Calculated properties

Compound; Symmetry; Case; Theory; Density of states within about 0.4 eV of the Fermi energy [states/eV per atom]
rock-salt zirconium monocarbide; Fm3̄m; point defect Rh_Zr, 1 out of 16; PBEsol; 0.266